First-principles data

* Ca5Au2 in P-1, Hf substituting for Ca (3-fold site), 1 in 20: rMS-RPBEl DOS near E$_F$ (about ±0.4 eV) 0.834 states/eV per atom
* InCuAg$_4$ in P3m1, #156: DFT-r2SCAN DOS near E$_F$ (about ±0.4 eV) 0.267 states/eV per atom